Simulation summary

amorphous SiOₓ with x = 1.5 (modelled as Si44O66), reaction Si-O + NH3 → Si-NH2 + H-O of one molecule with one Si-O bond, at one 1.64 Å bond picked for a low transition state, with the attacked Si bonded to 3 O and 1 Si, and the leaving O to 2 Si at an angle of 141° to the bond by r2SCAN+rVV10 (remark: the glass is a bond-switching model) -> zero-point contribution to the precursor-state energy (referenced to the gas-phase molecule and pristine glass) 0.14 eV, ZPE correction to the barrier measured from the separated reactants (free gas and empty glass) -0.01 eV, ΔE_ZPE for the reaction (starting from the free gas and the empty glass) 0.07 eV
amorphous Ga-Zn mixed oxide with a molar Ga-to-Zn ratio of 1:1, O atom (bonded to 4 Zn; 3.58 Å from the defect) at an O vacancy (charge +2; the missing O was bonded to 1 Ga and 2 Zn; nearest metals Ga at 2.3 Å, Zn at 2.4 Å, Zn at 2.9 Å, Ga at 2.9 Å and Ga at 3.1 Å) by LAK on r2SCAN geometries (remark: such values missed their lab check; a learned potential made the glass) -> nuclear quadrupole coupling constant C_Q of ¹⁷O 1.72 MHz
shorted parallel-plate capacitor made of (0001)-oriented WZ Al0.67Sc0.33N and (111)-oriented, titanium-terminated TiN electrodes, 8 cation planes thick, ordered alloy with zigzag chains of the rarer cation, rock-salt TiN strained to fit the film, abrupt single-domain model, with 1/3 H added for each outermost cation at its top interface, at the top electrode by PBEsol on r2SCAN+rVV10 geometries (remark: the same calculation in r2SCAN+rVV10 missed its lab check; the electrode is strained by up to 5.6%; includes any change in the interface's bonding) -> electron barrier with polarization pointing away from the electrode minus that with it pointing toward the electrode -0.65 eV
Ti diffusion along the coincidence interface of Cu(111) with two sheets of graphene, 12:13 surface unit cell match, twist angle 16.1°, graphene strain -1.5% and -1.5% by rev-vdW-DF2 (remark: the same calculation in r2SCAN missed its lab check; an idealized interface) -> Q ∥ [-101] (incl. any defect formation) 1.24 eV, Q ∥ [1-21] (incl. any defect formation) 1.24 eV, activation energy difference relative to bulk diffusion, along the easiest direction -0.53 eV, effective boundary activation energy with segregation, Q_gb + E_seg, minus the bulk activation energy (lowest-Q direction) -0.46 eV